* α-cristobalite SiO$_{2}$(101) surface with 4.9 single silanol groups per nm², band of the O-H stretch of weakly hydrogen-bonded OH bonded to Si (one mode per cell) at the reacting site after the step O-H* + Ru(EtCp)(dmpd) → O-Ru(dmpd)* + EtCpH (dmpd = 2,4-dimethylpentadienyl), in-plane cell area of 1.6 nm²: rev-vdW-DF2 (remark: the product may have lower forms) bond length averaged over the stretching bonds 0.994 Å